Computed values

Task: estimate the r2SCAN result for Zr6N7Br [R3] (pair arrangement: intermediate).
Answer: d_min(Br–Br) 3.124 Å

Q: What does r2SCAN give for Pb4O7Br [C2/m] (large pair separation)?
A: The d_min(Br–Br) is 4.459 Å.

Q: What does r2SCAN give for Nb24Te7Br [Pmmm] (middle pair)?
A: The d_min(Br–Br) is 5.258 Å.

Q: What does rVV10 give for Pb8Sn4S9BrSe2 [P1] (middle pair)?
A: The d_min(Br–Br) is 6.138 Å.